(100)-oriented CsRbCaCl$_4$ surface (I4mm), slab thickness = 8.0 Å | DFT (PBEsol) | ionisation energy: 5.96 eV
(001)-oriented Ba$_2$SnTe$_3$ surface (C2/c), slab thickness = 13.6 Å | WC | ionisation energy: 3.78 eV
(010)-oriented MgVO$_3$ surface (Cmcm), slab thickness = 15.2 Å | DFT (r2SCAN) | ionisation energy: 5.22 eV
Cu2GeSe2Te (Imm2), (100) surface, 8.1 Å film | hybrid DFT (HSE06) (remark: doubtful: this k-mesh is coarse for a metal) | ionisation energy: 5.41 eV
(001)-oriented scheelite-type RbO$_4$I surface, slab thickness = 9.7 Å | HSEsol | ionisation energy: 9.04 eV
Pt$_3$TeS$_2$Se$_3$ (Cm), sheet, thickness of 2 layers | DFT (r2SCAN) (remark: doubtful) | ionisation energy: 4.98 eV
In$_3$GaSe$_3$S, neutral V$_\text{Se}$ defect (site 3 of 3) in a sheet, 32-atom simulation cell | DFT (PBEsol) (remark: doubtful) | ionisation energy: 5.63 eV
HfTe$_5$ (Cm), sheet, layer number N = 1 | r2SCAN+D3(BJ) | ionisation energy: 4.92 eV
(100)-oriented K$_5$HBr$_4$ surface (I4/mmm), slab thickness = 9.2 Å | optB88-vdW | ionisation energy: 4.24 eV
(101)-oriented Sr$_2$La$_4$Sn$_3$O$_2$ surface (I4/mmm), slab thickness = 4.8 Å | HISS+SOC | ionisation energy: 2.18 eV
ZrSn2Se6 (R-3), sheet, 3 layers | DFT (r2SCAN) | ionisation energy: 6.40 eV
Mg$_2$Al$_2$S$_2$Se$_3$ (P$\bar{3}$m1), sheet, layer number N = 1 | rVV10 | ionisation energy: 4.88 eV
(010)-oriented BaNiGe surface (Pnma), slab thickness = 4.2 Å | DFT (LDA) | ionisation energy: 2.83 eV
AlGeO3 (P-31m), (11-20) surface, 7.3 Å film | r2SCAN+D3(BJ)-ATM | ionisation energy: 7.55 eV
(010)-oriented Na$_2$PtS$_2$ surface (Immm), slab thickness = 13.2 Å | DFT (r2SCAN) | ionisation energy: 4.90 eV
(010)-oriented CuCdAlS$_3$ surface (Cm), slab thickness = 7.6 Å | DFT (r2SCAN) | ionisation energy: 5.48 eV
ZnTiO3 (P-1), (100) surface, 9.9 Å film | hybrid DFT (HSE06) | ionisation energy: 7.45 eV
MgBi$_2$F$_{12}$ (P$\bar{1}$), sheet, thickness of 2 layers | HSE12s | ionisation energy: 12.85 eV
stibnite (Sb$_2$S$_3$), sheet, layer number N = 1 | HSE06@PBE | ionisation energy: 5.82 eV
Y6NiBr10 (P-1), (010) surface, 8.1 Å film | MS-B86bl | ionisation energy: 3.85 eV
TiBr$_2$ (C2/m), sheet, thickness of 2 layers | HSE06+D3 | ionisation energy: 4.78 eV
(010)-oriented BiSeI surface (Pnma), slab thickness = 8.5 Å | DFT (r2SCAN) | ionisation energy: 6.12 eV [experimental value: BiSeI (Pnma): ionisation energy 6.3 eV (approximate; BiOI contamination observed on sample surface)]
CdAt$_2$ (R$\bar{3}$m), sheet, thickness of 4 layers | LAK | ionisation energy: 5.90 eV
(001)-oriented BiGaO$_3$ surface (P2$_1$/c), slab thickness = 7.5 Å | hybrid DFT (HSE06) | ionisation energy: 6.50 eV
(100)-oriented tetragonal TlS surface (I4/mcm), slab thickness = 7.7 Å | DFT (r2SCAN) | ionisation energy: 6.04 eV
(001)-oriented K$_2$HgSnSe$_4$ surface (I$\bar{4}$2m), slab thickness = 10.4 Å | DFT (r2SCAN) | ionisation energy: 5.65 eV
(110)-oriented Rb$_2$TeO$_2$F$_4$ surface (C2/m), slab thickness = 20.7 Å | DFT (r2SCAN) | ionisation energy: 5.96 eV
(010)-oriented FeNb$_2$O$_6$ surface (C2/m), slab thickness = 5.6 Å | hybrid DFT (HSE06) | ionisation energy: 5.13 eV
(10$\bar{1}$0)-oriented Cs$_3$F$_2$Cl surface (P$\bar{3}$m1), slab thickness = 11.4 Å | TM | ionisation energy: 5.23 eV
(100)-oriented ZnTe surface (P4$_2$/mnm), slab thickness = 11.1 Å | DFT (r2SCAN) | ionisation energy: 5.54 eV [experimental value: ZnTe (F-43m): ionisation energy 5.79 eV]
LuInI$_6$ (C2), sheet, thickness of 2 layers | SCAN | ionisation energy: 6.73 eV
Ba2CaWO6 (Fm-3m), (110) surface, 8.9 Å film | DFT (PBEsol) | ionisation energy: 5.34 eV